Calculated properties

amorphous S66As27Ge7 by r²SCAN+D3 (remark: a learned potential made the glass) -> formation energy E_f -0.102 eV atom⁻¹
amorphous B2O3-SiO2-Al2O3 (molar ratio 28.6:57.1:14.3) by r²SCAN+rVV10 (remark: a learned potential made the glass) -> ρ 2.140 g/cm^3, Young's modulus E 48.3 GPa, mean cation coordination number 3.62, average bond length d_avg 1.564 Å, ΔEf -2.81 eV atom⁻¹
amorphous Zr64Fe20Ta8W8 by r2SCAN (remark: a learned potential made the glass) -> ρ 8.275 g/cm^3, average coordination number Z 12.4, average bond length d_avg 3.046 Å, ΔEf 0.149 eV atom⁻¹
amorphous Si43La24Nb19Bi14 oxide by r²SCAN+rVV10 (remark: a learned potential made the glass) -> ρ 4.804 g/cm^3, Young's modulus E 66.4 GPa, mean cation coordination number 5.33, average bond length d_avg 2.103 Å, ΔEf -2.96 eV atom⁻¹
amorphous SiO2-Y2O3-Al2O3 (molar ratio 58.2:21.3:20.6) by r2SCAN (remark: a learned potential made the glass) -> formation energy E_f -3.246 eV atom⁻¹
amorphous Si0.51Ca0.49O0.63N0.58 by r²SCAN+rVV10 (remark: a learned potential made the glass) -> ρ 2.992 g/cm^3, Young's modulus E 113 GPa, mean cation coordination number 5.06, average bond length d_avg 2.147 Å, ΔEf -2.29 eV atom⁻¹
amorphous ZrO2-Bi2O3-La2O3 (molar ratio 67.5:23.2:9.3) by r²SCAN+rVV10 (remark: a learned potential made the glass) -> ρ 6.633 g/cm^3, Young's modulus E 82.9 GPa, mean cation coordination number 5.91, average bond length d_avg 2.227 Å, ΔEf -2.91 eV atom⁻¹
amorphous Si0.86B0.14O0.19N1.16 by r2SCAN (remark: a learned potential made the glass) -> static dielectric constant ε0 7.74